compound, case, theory, remark, result
the reaction Mo(CH2CHCH2)Cp(CO)2* → Mo(cyclo[CCHCHCHCH])(CH2CHCH2)(CO)2* + H* on Mo(110) precovered with 11.4 H per nm², 1.75 nm² cell, RPBE//rev-vdW-DF2, an adsorbed state may be short-lived, activation barrier from the adsorbed reactant 1.99 eV
reaction Ru(dmpd)2* → Ru(CH3C(CH2)CHC(CH2)CH2)(dmpd)* + H* on Ru(10-15), "dmpd: 2,4-dimethylpentadienyl", rev-vdW-DF2, this method missed its lab check, activation barrier from the adsorbed reactant 0.67 eV; energy of the transition state relative to the gas-phase reactant -4.01 eV